Calculated properties

3C-SiC [F-43m], Cd on C's site, charge +4, no free-carrier scattering, 1e20 defects/cm³, 300 K, relaxation-time approximation; PBEsol (partly with r2SCAN force constants) + T-matrix and Boltzmann transport (remark: the same calculation in r2SCAN missed its lab check on dopants that give free carriers; the defect's scattering is probably a little low; from a small supercell, whose images affect the defect strongly); phonon frequency at 50% thermal conductivity accumulation: 5.0 THz; MFP below which phonons contribute 50% of the lattice thermal conductivity: 220 nm